When tetragonal BaCaFe2O6 in P4/mmm (moments aligned ferromagnetically) is calculated with SCAN, the max. atomic spin moment ms is 3.296 μB. We ran DFT-PBEsol on Mn2SSe in R-3m and found that its max. atomic spin moment ms is 3.908 μB. We ran DFT-r2SCAN on orthorhombic CrCsF5 in Pmc21 and found that its max. atomic spin moment ms is 1.960 μB. We ran DFT-PBE on tetragonal Cu5Mn6Zn2 in I-42m and found that its max. atomic spin moment ms is 3.000 μB.